Simulation summary

| Crystal | Symmetry | Method | Net magnetic moment [μB/atom] |
|---|---|---|---|
| MnFeGa$_{2}$ | P4/mmm | r²SCAN | 0.18 |